{"compound": "CsCl-type AlIr", "system": "As_{Ir}, 1-in-16 replacement", "method": "HSE06", "substitution energy [eV]": 4.26}
{"compound": "monoclinic Ge3NbSiTi", "space_group": "C2, #5", "method": "r2SCAN", "density of states within about 0.2 eV of the Fermi level [states/eV per atom]": 0.310}
{"compound": "orthorhombic BiO3V", "space_group": "Pnma, #62", "system": "(100) surface, slab thickness = 8.4 Å", "method": "PBEsol", "work function [eV]": 3.65}
{"compound": "tetragonal CSn2Y4", "space_group": "I4/mmm, #139", "system": "(100) surface, slab thickness = 7.1 Å", "method": "HISS", "remark": "doubtful: it includes the strain energy of another functional's geometry", "surface energy [J/m²]": 1.29}
{"compound": "monoclinic ordered In0.375Ga0.625P", "space_group": "Cm, #8", "method": "MVS", "computed widest gap near the Fermi level [eV]": 1.909, "computed gap between filled and empty levels [eV]": 1.909}
{"compound": "trigonal IrSc6Te2", "space_group": "P31m, #157", "system": "Se_{Te}, 1-in-12 replacement", "method": "r2SCAN", "lattice constant a [Å]": 7.724, "lattice constant c [Å]": 3.841, "mean distance from the doped site to its 9 nearest neighbours [Å]": 2.982, "change in volume per atom [%]": -0.320}
{"compound": "tetragonal Ga4HfV2", "space_group": "I4/mmm, #139", "system": "(101) surface, slab thickness = 16.0 Å", "method": "HSEsol", "density of states within about 0.2 eV of the Fermi level [states/eV per atom]": 0.347}
{"compound": "tetragonal CdGeK2O4", "space_group": "I-4, #82", "system": "(100) surface, slab thickness = 8.8 Å", "method": "LDA", "ionization potential [eV]": 5.78}